a learned potential, quasi-harmonic to first order, on a structure that the potential relaxed and DFT didn't predicts that Mg₂TiRh₃ in #65 has a mean linear thermal expansion at 300 K by a learned potential of 10.0 10⁻⁶/K, a mean linear thermal expansion from 300 to 1000 K by a learned potential of 10.7 10⁻⁶/K, a mean Grüneisen parameter at 300 K by a learned potential of 1.71, a thermal pressure coefficient at 300 K by a learned potential of 4.45 MPa/K, a thermal expansion along a at 300 K by a learned potential of 9.8 10⁻⁶/K and a thermal expansion along b at 300 K by a learned potential of 9.5 10⁻⁶/K.
DFT (r2SCAN) gives Ca2IrSi in Amm2 a density of 5.18 g/cm³, an energy above competing phases of 80 meV/atom, a cohesive energy of 4.63 eV/atom and a states at Fermi level of 0.44 per eV per atom.
DFT (r2SCAN) predicts that B27-titanium monoboride (2 1 1) has a surface energy of 3.01 J/m2.
r2SCAN+U predicts that CaMnSnO₄ in #26 has a bulk modulus of 146 GPa.
r2SCAN+rVV10 gives the (100) surface of In4BiTe2 in I41/amd a surface energy of 0.38 J/m2.
DFT (r2SCAN) predicts that Zr₂Zn₂In (1 5 1) in #65 has a work function of 3.97 eV.
DFT (r2SCAN) gives the (111) surface of Cu3BS4 in I-42m a surface energy of 0.56 J/m2.
r2SCAN+rVV10 predicts that Ho₅BeS₄ in #87 (remark: 4f moments left out) has a net magnetic moment of 0.00 μB/atom.